First-principles data

C$_{8}$H$_{10}$O$_{8}$P$_{2}$U [P2$_{1}$/c] by r2SCAN+rVV10 -> cell volume per atom 10.7 Å3/atom
Rb$_{3}$ScB$_{2}$O$_{6}$ [P$\bar{3}$m1] by r2SCAN -> E above hull 12 meV atom⁻¹, energy of cohesion 5.58 eV per atom, crystal density 3.89 g/cm3
Ru$_{4}$V$_{3}$Ge [Pmmm] by r2SCAN -> ΔE$_{f}$ -0.34 eV per atom
BiCs$_{3}$F$_{6}$ [P2$_{1}$/c] by r2SCAN -> E above hull 7 meV atom⁻¹, energy of cohesion 3.79 eV per atom, crystal density 4.83 g/cm3, ΔE$_{f}$ with SOC -2.773 eV per atom
Ga$_{4}$Ru$_{5}$Ta [P4/mmm] by r2SCAN -> C$_{abs}$/V of a small sphere in water (400–700 nm) 11 μm²/μm³, C$_{abs}$/V of a small sphere in water (700–1350 nm) 8.8 μm²/μm³
SnCoLa$_{2}$Ca [P4/mmm] by r2SCAN (remark: metallic, and in good metals electrons carry most of the heat) -> B/G ratio 1.67, longitudinal elastic wave velocity (v$_{l}$) 3.89 km/s, transverse sound velocity 2.25 km/s, average sound velocity 2.50 km/s, θ$_{D}$ 243 K, minimum lattice contribution to the thermal conductivity 0.50 W/m·K
ScBeRbTe$_{3}$ [Cmcm] by r2SCAN+rVV10 shifted to the HSE06 gap -> theoretical E$_{onset}$ − E$_{g}$ 0.12 eV, direct absorption edge (α = 10 μm⁻¹) 2.35 eV, direct absorption coefficient at 589 nm 4.1 per μm, theoretical maximum power conversion efficiency of a 0.5 μm thick solar cell from direct absorption 26.0 %
NiYLa [P2$_{1}$/m] by r2SCAN -> ρλ figure of merit along the worst transport axis 28.7 ×10⁻¹⁶ Ω m²
TiMo [Cmmm] by r2SCAN -> cell volume per atom 16.1 Å3/atom
lishizhenite (ZnFe$_{2}$(SO$_{4}$)$_{4}$·14H$_{2}$O) by r2SCAN+U+rVV10 -> average Bader volume of Zn 8.7 Å³, average Bader volume of Fe 7.5 Å³, average Bader volume of H 1.7 Å³, average Bader volume of S 3.5 Å³, average Bader volume of O 16.5 Å³
Ir$_{2}$Ni$_{8}$Ge [C2/m] by r2SCAN -> ρλ figure of merit along the worst transport axis 16.2 ×10⁻¹⁶ Ω m², spin polarisation of the current 33 %
CuPdTiHf [P4mm] by r2SCAN -> DOS at E$_{F}$ 0.53 per eV per atom